Simulation summary

- Li5AlO4 (Ccc2), element: Li, temperature: 600, vacancies: 2: PET-MAD corrected by r²SCAN, by classical dynamics Arrhenius barrier E_act for Li diffusion at a vacancy fraction of 2% on Li sites, by MD with a DFT-corrected force field 0.42 eV